Formula; Symmetry; Method; Volume [Å³ per atom]
PrAcN2; #33; r2SCAN meta-GGA; 23.0
Li3MnBi2; #122; r2SCAN+rVV10; 23.8